{"formula": "hcp Ru(0001) / one sheet of 2H-MoS2 / hcp Ru(0001) junction", "case": "bottom to top, 4:3:4 surface-cell match, max strain 1%, close-packed rows of each layer rotated 30° then 30° from the layer below, zigzag rows for the sheet", "xc": "r2SCAN + Landauer transport", "remark": "this method missed its lab check on sharp joins of pure metals; an idealized interface", "area-normalized resistance [fΩ m²]": 1.93, "mean electron reflectance [%]": 76.5, "area-normalized Landauer conductance [×10¹⁵ S/m²]": 0.3965}
{"formula": "6-atom Pt nucleus on an Ag(111) substrate", "case": "unreacted with the surface", "xc": "r2SCAN+rVV10", "remark": "this method missed its lab check", "energy of the heaped or upright form less the flat-lying form [eV]": 1.28}
{"formula": "dissociation of adsorbed AlClF2 into AlClF* and F* on Al-terminated Al3Ti(110)", "xc": "rev-vdW-DF2", "Al-F separation at the saddle point for the dissociating bond [Å]": 3.05, "absolute value of the transition-state imaginary frequency, frozen slab [1/cm]": 123, "q_ads(TS), net Bader charge [e]": -1.60, "ZPE correction to Ea,fwd [eV]": -0.02}
{"formula": "polar orthorhombic Hf0.5Zr0.5O2 containing Ge on 6.25% of cation sites and uncompensated V_O on 1.56% of O sites", "case": "stress-free boundary conditions, one quasirandom Hf15Zr15Ge2O63 simulation cell, whole-cell polarization switching that swaps polar and spacer layers", "xc": "HSE06 on r2SCAN+rVV10 geometries", "remark": "not checked against measurements; may be too low, as this method's own top may lie elsewhere; another path to the same state is lower", "ferroelectric switching barrier [meV per formula unit]": 33.2}
{"formula": "monoclinic HfO2", "sg": "P21/c", "case": "Co_Hf, charge +1, spin 1, about C1 symmetry, nucleus: O with 1 Co at 1.97 Å and 2 Hf at 2.36 to 2.37 Å, 1.97 Å from the atom with the most spin", "xc": "r2SCAN on HSE06 geometries", "remark": "a lower, rearranged state exists; the ground state is unsure; in a test radical the isotropic part was over 25% off the all-electron value", "¹⁷O Fermi contact term [MHz]": -48.7, "anisotropic ¹⁷O hyperfine coupling constant b (A∥ = a + 2b) [MHz]": -57.8}
{"formula": "F on O's site in amorphous In-Zn oxide (In:Zn = 1:3)", "case": "at an O site originally bonded to Zn at 1.99 Å, Zn at 2.02 Å, In at 2.13 Å, In at 2.30 Å, Fermi level at the conduction band minimum, against ½F2 and ½O2", "xc": "HISS", "remark": "a learned potential made the glass; not checked against measurements; one site in one model", "formation energy at charge +1 [eV]": -0.29, "formation energy at charge -1 [eV]": 0.68}
{"formula": "OSiO* dissociation to SiO* + O* on the IrAl(110) surface exposing both Al and Ir", "xc": "optB88-vdW//rev-vdW-DF2", "remark": "the same calculation in rev-vdW-DF2 missed its lab check", "reaction barrier measured from the adsorbed reactant [eV]": 1.34}
{"formula": "InGaZnO4 (amorphous)", "case": "Ga atom (bonded to 5 O; to 4 O without the defect; 2.32 Å from the defect) at interstitial H (charge +1; as a hydroxyl; nearest metals Ga at 2.3 Å, Zn at 2.6 Å, In at 2.8 Å, In at 2.9 Å and In at 3.0 Å)", "xc": "r2SCAN", "remark": "not checked against measurements; a learned potential made the glass; includes a lasting rearrangement of the glass; without the cell's charged background, about 0.2 eV higher per unit of positive charge; with the core hole its sign may differ", "initial-state Ga 1s core-level binding energy shift relative to the Ga average in the defect-free film [eV]": -0.04, "ΔEB(Ga 1s, initial state) with respect to the same site in the defect-free cell [eV]": -0.04}
{"formula": "Ge", "case": "Ca_Ge, -2 charge state, Ca relaxes to an interstitial-like position next to the vacated site", "xc": "HSE06", "remark": "its small supercell probably lowers the symmetry; from a small supercell, whose images affect the defect strongly", "calcium–germanium separation (3 closest Ge atoms neighbouring Ca or its initial position) [Å]": 2.84, "Ca–Ge stretching force constant for the 3 nearest Ge atoms among the neighbors of Ca and of its initial site [eV/Å²]": 4.3, "4th shortest Ca···Ge contact distance among Ge atoms adjacent to Ca or to its initial position [Å]": 2.90, "Ca–Ge bond-stretching force constant (4th closest Ge atom among the neighbours of Ca and of its original site) [eV/Å²]": 3.7, "interatomic distance between Ca and the 5th through 7th closest of the germanium atoms adjacent to it or to its unrelaxed position [Å]": 3.25, "stretching constant k(Ca–Ge) for the 5th–7th nearest Ge among atoms neighboring Ca or its starting site [eV/Å²]": 1.0}
{"formula": "gas-phase dissociative ionization e⁻ + MoCp(OMe)2 → MoCp(OMe) + OCH3⁺ (rearranged) + 2 e⁻", "xc": "ωB97M-V//ωB97X-D3(BJ)", "remark": "not checked against measurements", "thermochemical threshold at 0 K [eV]": 10.44}
{"formula": "the aqueous cleavage of the Si-Si bond of SiH(OH)-Si on an edge of a ten-atom cage cut from silicon and capped with H, as on a (100) face (a cluster model of silicon) by water", "case": "3 further explicit waters, in pure water, direct path with no adduct", "xc": "ωB97M-V/C-PCM//B3LYP-D4", "remark": "this method missed its lab check", "Gibbs free energy of activation ΔG‡ at 25 °C for the greatest climb from the reactants or any previously reached minimum [kJ mol⁻¹]": 86.3, "log10 of the Eyring rate constant per bond (s⁻¹) in pure water at 25 °C": -2.3}
{"formula": "Sc–Ti pair (neutral atoms, isolated)", "case": "pair energy minus the sum of the isolated-atom energies, lowest state found", "xc": "scalar-relativistic CCSD(T)", "remark": "not checked against measurements; less sure, as one determinant describes the pair poorly", "interaction energy ΔE_int at 2 Å [eV]": 0.329}
{"formula": "hydrogenated amorphous silicon carbon nitride (SiCN:H) with 39 at.% H (model composition Si36N22C28H54)", "case": "reaction Si-N + H2 → Si-H + H-N of one molecule with one Si-N bond, at one 1.77 Å bond picked for a low product, with the attacked Si bonded to 1 H, 1 N and 2 C, and the leaving N to 1 H and 2 Si at angles of 114° and 121° to the bond", "xc": "PBE0-D3(BJ) on r2SCAN+rVV10 geometries", "remark": "not checked against measurements; the glass is a bond-switching model", "energy of the molecular precursor state relative to the gas-phase molecule plus the empty glass [eV]": -0.12}
{"formula": "vacant O site in amorphous In–Ga–Zn oxide (In:Ga:Zn = 3:2:1)", "xc": "HSE06 (relaxed in HSE06)", "remark": "a learned potential made the glass; not checked against measurements; the RPA puts such levels lower in energy", "σ over samples of E(+2/0), each charge state at its most stable site [eV]": 0.18}
{"formula": "clean Mo(110) surface", "case": "MoOF4 adsorbed on a full inhibitor layer of acetylacetone (enol) (bound by Hacac → C5H7O2* + ½ H2; 3.3 per nm²), simulation cell cross-section 1.54 nm²", "xc": "transition-state theory on optB88-vdW//r2SCAN+rVV10", "remark": "not checked against measurements; each molecule is taken to wait as the bound ion; the adsorbed precursor is ionized, so this holds only at about one per cell; with estimated vibrations", "Arrhenius activation energy for molecular desorption (400 °C) [eV]": 1.13, "log10 of the first-order rate constant for molecular desorption in s⁻¹ at 250 °C": 5.0, "log10 of the first-order rate constant for molecular desorption in s⁻¹ at 400 °C": 7.5, "log10 of the first-order rate constant for molecular desorption in s⁻¹ at 550 °C": 9.0}
{"formula": "the reaction CH2CCHC* → CHCCHC* + H* on Ru(10-15)", "xc": "r2SCAN+rVV10//rev-vdW-DF2", "remark": "not checked against measurements", "reaction energy for separately adsorbed reactants and products [eV]": -0.05}
{"formula": "substrate-free ZrO2 film 5 cation layers thick, cut parallel to the (201) plane of the antipolar Pbca crystal", "case": "Miller indices referred to a 10.1 × 5.3 × 5.1 Å cell, clean surface", "xc": "one-shot HSE06 on r2SCAN+rVV10 orbitals and geometries", "remark": "not checked against measurements; it may have no barrier to the lower form; only metastable", "surface energy per unit area (mean of both faces) [J/m^2]": 1.45, "ΔE_tot w.r.t. the bulk P21/c phase [meV per cation]": 733.7}
{"formula": "gas-phase reaction Se(iBu)Cl → SeCl + iBu", "xc": "a collision-limit estimate on r2SCAN-D4//PBE0-D3(BJ)", "remark": "not checked against measurements", "upper limit of log10 k∞ (k∞ in s⁻¹) at 200 °C": -7.6, "upper limit of log10 k∞ (k∞ in s⁻¹) at 300 °C": -3.0, "upper limit of log10 k∞ (k∞ in s⁻¹) at 400 °C": 0.3}
{"formula": "amorphous In-Ga-Zn-O (In:Ga:Zn = 2:1:1)", "case": "O atom (bonded to 1 In, 1 Ga and 1 Zn; to 2 In, 1 Ga and 1 Zn without the defect; 3.46 Å from the defect) at an O vacancy (charge +2; the missing O was bonded to 3 In and 1 Zn; nearest metals In at 2.4 Å, Zn at 2.5 Å, In at 2.6 Å, In at 2.6 Å and In at 3.4 Å)", "xc": "HSE06 on r2SCAN geometries", "remark": "such values missed their lab check; a learned potential made the glass", "C_Q(¹⁷O) [MHz]": 5.15}
{"formula": "K-doped polar orthorhombic ZrO2 (Pca2₁) with K on 6.25% of cation sites and charge-compensating vacancies on 4.69% of O sites", "case": "stress-free, one Zr30K2O61 SQS, monodomain, 1 = long axis, 3 = polarization direction with fluorite as the nonpolar reference", "xc": "PBEsol", "remark": "not checked against measurements; a more distorted form of the stress-free polar phase is lower", "piezoelectric stress constant e33 [C/m2]": -1.20, "piezoelectric stress constant e31 [C/m2]": -1.18, "piezoelectric stress constant e32 [C/m2]": -1.78, "piezoelectric stress constant e15 [C/m2]": -0.20, "piezoelectric stress constant e24 [C/m2]": 0.53}
{"formula": "H3PO4-assisted hydrolysis of the Si–O bond in the SiO2 cluster model SiF3-OSiH3 in aqueous solution", "case": "microsolvated by 3 extra waters, 1 mol/L etchant, associative route", "xc": "r2SCAN-D4/SMD//B3LYP-D4", "remark": "this method missed its lab check; the change with temperature is unreliable", "decadic logarithm of the Eyring–Polanyi rate per bond in s⁻¹ at 80 °C with etchant at 1 mol dm⁻³": 5.4, "decadic logarithm of the Eyring–Polanyi rate per bond in s⁻¹ at 160 °C with etchant at 1 mol dm⁻³": 4.9}
{"formula": "3C-SiC (space group F-43m) with 0.926% of the Si atoms replaced by Ge (4.5×10²⁰ cm⁻³)", "case": "neutral dopants in a periodic supercell, undoped r2SCAN lattice parameters, without SOC", "xc": "r2SCAN", "remark": "not checked against measurements", "VBM shift upon doping, with host-core alignment [eV]": 0.003, "fraction of spectral weight preserved at the valence band edge [%]": 100, "atom-projected weight of Ge at the valence band edge EV [%]": 0.4, "CBM shift upon doping, with host-core alignment [eV]": 0.006, "remaining spectral weight at the bottom of the conduction band [%]": 100, "germanium character of the conduction band edge [%]": 0.7}
{"formula": "the gas-phase ion-pair formation e⁻ + Hf(OiPr)4 → Hf(OiPr)3⁺ + OiPr⁻ + e⁻", "xc": "B2GP-PLYP-D3(BJ)//ωB97X-D3(BJ)", "remark": "not checked against measurements", "thermochemical threshold at 0 K [eV]": 9.14}
{"formula": "free-standing 2H-WS2 monolayer with Ta at the W site", "xc": "r2SCAN+rVV10", "remark": "a lower bound, as the guest's own compounds aren't counted; not checked against measurements", "ΔEf, neutral charge state, W-rich, Ta supplied by bcc Ta [eV]": -0.57, "ΔEf, neutral charge state, S-rich, Ta supplied by bcc Ta [eV]": -3.12}